Computed values

We ran PBEsol at r²SCAN's lattice on a Mn–P defect pair (Mn_Ga–P_N) in wurtzite GaN (charge +1, Cs but nearly C3v symmetry, local vibrational mode: the 3rd highest of 3, in a phonon gap) (remark: its lab check passed, but had no case like this) and found that its harmonic frequency ω is 412 cm⁻¹.
When the band of the symmetric C-H stretch of CH3 bonded to O (3 modes per cell) at the reacting site before the step O-Hf(OMe)3* → O-HfH(OMe)2* + H2C=O (earlier: Hf(OMe)4 monomer binds at O-H and loses OMe as MeOH) on low-cristobalite SiO2(101) (single-silanol coverage: 4.9 nm⁻²) (cell area 1.6 nm²) is calculated with r²SCAN+rVV10 (remark: such values missed their lab check in r2SCAN+rVV10), the ω_harm (intensity-weighted mean) is 2987 cm⁻¹, the Morse-corrected vibrational frequency is 2855 cm⁻¹ and the harmonic frequency ω of the deuterated analog (D for H) is 2138 cm⁻¹.
When the band of the Hf-N stretch of N bonded to two C and Hf (mixed with the rock of CH3 bonded to N; the higher in wavenumber of 2 such; one mode per cell) at the reacting site after the step Hf(NMe2)4 → Hf(NMe2)3* + NMe2* on Ru(0001) covered by a quarter monolayer of hcp-hollow O in a (2×2) structure (cell area 1.0 nm²) is calculated with rev-vdW-DF2 (remark: such values missed their lab check in r2SCAN+rVV10; the product may have lower forms), the harmonic frequency ω is 525 cm⁻¹.
When Si on La's site next to interstitial H in hexagonal La2O3 (P-3m1) (charge -2, C1 symmetry, local vibrational mode: the 2nd highest of 5) is calculated with RPBE at r²SCAN's lattice (remark: the structure may be metastable in r2SCAN), the harmonic frequency ω is 882 cm⁻¹.
We ran r²SCAN+rVV10 on a gain peak (mostly the bend of OH bonded to three Al; the 3rd highest in wavenumber of 3 such) in the infrared difference spectrum (after less before, reacting groups only, field normal to the surface, 20 cm-1 line width) of the step O-H* + HfCl4 → O-HfCl3* + HCl on (1-102)-oriented α-Al2O3 with a hydroxylated surface (4.1 terminal and 4.1 bridging OH sites/nm²) (cell area 1.2 nm²) (remark: such values missed their lab check in r2SCAN+rVV10; the product may have lower forms) and found that its harmonic frequency ω is 1132 cm⁻¹.
We ran DFT (r2SCAN) on a Sr–H defect pair (Sr_Hf–H_i) in ferroelectric orthorhombic HfO2 (charge -3, C1 symmetry, local vibrational mode: the 3rd highest of 3) and found that its harmonic frequency ω is 1147 cm⁻¹ and its ω_harm (defect H → D) is 852 cm⁻¹.
We ran rev-vdW-DF2 on the band of the bend of OH bonded to Ga (one mode per cell) at the reacting site before the step O-Si(SiCl3)Cl2* + H2O → O-Si(SiCl3)Cl(OH)* + HCl (earlier: Si2Cl6 binds at O-H and loses Cl as HCl; SiCl3 = trichlorosilyl) on amorphous InGaZnO4 surface with 6.9 OH groups per nm² (cell area 1.2 nm²) (remark: such values missed their lab check in r2SCAN+rVV10; one small patch, and a learned potential made the glass) and found that its harmonic frequency ω is 848 cm⁻¹.
When the band of the umbrella of SiH3 bonded to Si (2 modes per cell) at the reacting site after the step Si2H6(g) → SiH3* + SiH3* (at two neighbouring top atoms (bare Si and bare Si)) on otherwise H-saturated Si(111) surface (cell area 1.2 nm²) is calculated with r²SCAN+rVV10 (remark: the product may have lower forms), the ω_harm (intensity-weighted mean) is 870 cm⁻¹ and the harmonic frequency ω of the deuterated analog (D for H) is 645 cm⁻¹.
When a C–Ge defect pair (C_O–Ge_Zr) in monoclinic ZrO2 (P21/c) (charge +2, at a 3-fold site of O, C1 symmetry, local vibrational mode: the highest of 2, mainly a stretch of O-C) is calculated with RPBE at r²SCAN's lattice (remark: its lab check passed, but had no case like this), the harmonic frequency ω is 1403 cm⁻¹.
When the band of the rock of CH2 bonded to C and Ru (mixed with the rock of CH3 bonded to C; twist of CH2 bonded to C and Ru; one mode per cell) at the reacting site after the step Ru(dmbd)(CO)3 → Ru(dmbd)(CO)2* + CO (dmbd = 2,3-dimethylbutadiene) on β-Si3N4(0001) surface terminated with 6.0 NH2 and 6.0 NH per nm² (cell area 1.5 nm²) is calculated with rev-vdW-DF2 (remark: such values missed their lab check in r2SCAN+rVV10; the product may have lower forms), the harmonic frequency ω is 1167 cm⁻¹.